We ran r2SCAN on HfHgZn (space group P63/mmc, No. 194) and found that its ρ is 13.32 g/cm^3, its E_hull (compound itself excluded from the hull) is 54 meV per atom, its cohesive energy (E_coh) is 2.92 eV/atom and its DOS(EF) is 0.68 per eV per atom.
We ran r2SCAN on Zr5Pt3C (space group P63/mcm, No. 193) and found that its ρ is 10.93 g/cm^3, its E_hull (compound itself excluded from the hull) is 55 meV per atom, its cohesive energy (E_coh) is 6.91 eV/atom and its DOS(EF) is 0.85 per eV per atom.
When Cu3Ag2AuSi (space group R-3m, No. 166) is calculated with r2SCAN, the ρ is 10.21 g/cm^3, the cohesive energy (E_coh) is 3.56 eV/atom and the DOS(EF) is 0.28 per eV per atom.
We ran r2SCAN on V3BN (space group Cmcm) and found that its ρ is 5.99 g/cm^3, its cohesive energy (E_coh) is 5.91 eV/atom and its DOS(EF) is 0.614 per eV per atom.
We ran r2SCAN+D4 on alpha-WO3 (space group P4/ncc, No. 130) and found that its ρ is 7.19 g/cm^3 and its E_hull (compound itself excluded from the hull) is 7 meV per atom. Measurements on WO3 (monoclinic, P21/c) find a density of 7.2 g/cm³.
We ran PBE on CuCrP2S6 (space group Cc, No. 9) and found that its ρ is 2.68 g/cm^3, its E_hull (compound itself excluded from the hull) is 8 meV per atom and its cohesive energy (E_coh) is 3.65 eV/atom.
We ran r2SCAN+U on LiFeO2 (space group P4/mbm, No. 127) and found that its ρ is 3.50 g/cm^3 and its E_hull (compound itself excluded from the hull) is 132 meV per atom. Experiment gives LiFeO2 (cubic, Fm-3m) a density of 4.368 g/cm³ (single crystal).
When Si3H3OBr7·2H2O (space group P1, No. 1) is calculated with r2SCAN+D4, the ρ is 2.63 g/cm^3 and the E_hull (compound itself excluded from the hull) is 162 meV per atom.